First-principles data

α-PdCl2(110), top Pd atom (originally bonded to 4 Cl) carrying 1 H (the surface has 1 Cl fewer), 1.55 nm² cell
functional: r²SCAN+rVV10
Bader charge of the Pd atom: 0.60 e
outward displacement of the Pd atom: -0.05 Å
length of the Pd atom's shortest bond to the surface: 2.24 Å
number of the Pd atom's remaining bonds to the surface: 3

rutile GeO2 (P42/mnm), Pd on Ge's site
functional: r²SCAN
Bader charge of the Pd atom (defect charge 0): 1.63 e
Bader charge of the Pd atom (defect charge -1): 1.42 e

zincblende cadmium(II) telluride (F$\bar{4}$3m, #216), palladium replacing cadmium (PdCd)
functional: r²SCAN+rVV10
Bader charge of the Pd atom (defect charge +1): 0.03 e
Bader charge of the Pd atom (defect charge 0): -0.01 e
Bader charge of the Pd atom (defect charge -1): -0.11 e
Bader charge of the Pd atom (defect charge -2): -0.29 e